{"compound": "NaAuO2", "space_group": "Cmcm", "method": "revTPSS", "computed energy gap [eV]": 1.24}
{"compound": "RbRuO3", "space_group": "R-3m", "method": "HSE06", "heat of formation [eV per atom]": -1.08}
{"compound": "WNbGeSi3", "space_group": "Cm", "method": "SOGGA11", "computed energy gap [eV]": 0.00}
{"compound": "D022 NbAl3", "space_group": "I4/mmm", "system": "-0.8% biaxial strain in the (110) plane", "method": "PBEsol+DMFT", "largest screened d-shell local moment in the paramagnetic phase [μ_B]": 0.028, "largest instantaneous d-electron local moment [μ_B]": 1.697, "mass enhancement m*/m": 1.083}